P on Si's site with added H near the interface of nitrided SiO2 on the polar faces of 4H-SiC, 3.3 Å into the 4H-SiC from interface 1, the Si face, (0001), of 4H-SiC against nitrided SiO2 by HSE06 (remark: one site in one model; the passivant doesn't stay bonded at the defect; this method missed its lab check) -> E(+1/0) − EV in terms of the 4H-SiC valence band edge 1.49 eV